{"compound": "breaking of the Ti-O bond in a cluster model of TiO2, Ti(OH)F2-OTi(OH)3, on reaction with H3PO4 in the aqueous phase", "system": "extra explicit waters: 3, etchant: 1 M, path: new group binds to the metal first", "method": "ωB97M-V/C-PCM//B3LYP-D4", "remark": "this method missed its lab check; includes the metal's uptake of water; the metal may hold too few waters; forms with a further bridge, which can be much lower, were left out", "G_rel of intermediate 3 (bond intact, new non-H2O ligand on metal, zero at separated reactants, 25 °C) [kJ/mol]": -56.7, "G_rel of the 4th TS (Ti–O bond-breaking step, 25 °C, separated reactants as reference) [kJ/mol]": -14.2, "Gibbs free energy of the product complex relative to the separated reactants at 25 °C [kJ/mol]": -39.5}
{"compound": "aqueous-phase scission of the Si-N linkage of the cluster SiF3-N(SiH3)2 (model for Si3N4) by H2O2, keeping the O-O bond of H2O2 unbroken", "system": "3 added explicit waters, c(etchant) = 1 mol/L, along the associative path", "method": "ωB97M-V/SMD//B3LYP-D4", "remark": "this method missed its lab check", "free energy of adduct intermediate IM3 with respect to the isolated reactants at 25 °C [kJ/mol]": 10.0, "Gibbs energy change from the isolated reactants to the fourth transition state (silicon–oxygen bond formation) at 25 °C [kJ/mol]": 32.8, "Gibbs free energy of the fourth intermediate (adduct) relative to the separated reactants at 25 °C [kJ/mol]": 25.0, "free energy at 25 °C of the 5th transition state, with 3 H transfers, taking the separated reactants as zero [kJ/mol]": 33.1, "G_rel of the 5th intermediate (adduct, T = 25 °C, referenced to separated reactants) [kJ/mol]": 10.7, "Gibbs energy of the sixth transition state relative to the separated reactants (Si-N breaks and H transfer, 25 °C) [kJ/mol]": 34.7}